DFT results

compound, symmetry, theory, result
SnGeSe2, Cm, r²SCAN+rVV10, Ge–neighbour distance averaged over the 3 closest atoms 2.576 Å; Sn–neighbour distance averaged over the 3 closest atoms 2.737 Å
Hg4Si3GeSe4, Cm, DFT (PBEsol), Ge–neighbour distance averaged over the 3 closest atoms 2.627 Å; Si–neighbour distance averaged over the 3 closest atoms 2.491 Å